{"compound": "Mo7CrN8", "space_group": "Pmm2", "system": "biaxially strained by -1.2% in the (001) plane", "method": "MACE-MPA-0 (machine-learned potential)", "cell volume per atom [Å³ per atom]": 10}
{"compound": "Fe4Co", "space_group": "R-3m", "system": "-1.2% biaxial strain in the (0001) plane", "method": "EAM (force field)", "cell volume per atom [Å³ per atom]": 11}